Calculated properties

WC predicts that Na2YInO4 in P2/m has a mean atomic volume of 13.2 Å^3/atom.

PET-MAD-S 1.6+D3(BJ) (machine-learned potential) predicts that Rb₄ClBr₃ in Pm3̄m (+1.2% uniaxial strain along [110]) has a lowest q = 0 optical phonon frequency ν_opt (minus sign if imaginary) of 32.77 1/cm.

PET-OMat-S+D3(BJ) (machine-learned potential) predicts that ScGaN2 in R-3m (+2% uniaxial strain along [0001]) has an orientation-averaged phonon thermal conductivity at 300 K of 9.030 W/(m·K), a κ_L (⊥ c, 300 K) of 9.725 W/(m·K), a c-axis phonon thermal conductivity κ_ph at T = 300 K of 7.639 W/(m·K) and an average κ_L at 300 K (isotopically pure) of 9.065 W/(m·K).

PET-OMAD-S+D3(BJ) (machine-learned potential) gives LiNbO3-type ZnTiO₃ in R3c (-4.5% uniaxial strain along [0001]) an E(ε) − E(0) of 12.57 meV/atom and an applied uniaxial stress (σ > 0 for tension) of -9.133 GPa.